crystal & space group & case & method & remark & specific surface energy [J m⁻²] \\
\hline
MnZrGe & Pnma & (010) face, slab thickness = 3.7 Å & vdW-DF-C09 & doubtful: it includes the strain energy of another functional's geometry & 2.43 \\